crystal, space group, system, theory, remark, hole conductivity effective mass (directional harmonic mean) [m0]
trigonal Hf3SnO8, P3m1, (0001) in-plane biaxial strain of +1.5%, DFT-LDA, doubtful, 1.701
GeCSe4, Cc, -, GGA-PBE, -, 1.014
Sn3GeSe4, Imma, -, mBJ, -, 0.163
B1 LiCl, -, pressure: 3 GPa, PW91, doubtful, 1.087